Al substituting for Ti at the (131) twin boundary in C54 TiSi2 (substituting for Ti 1.0 Å from the boundary plane, one solute atom per 0.73 nm², with a the shortest axis and c the longest) was studied in r²SCAN (remark: not checked against measurements), where its impurity segregation energy with respect to a substitutional lattice site in bulk TiSi2 (negative if bound) equals -0.56 eV.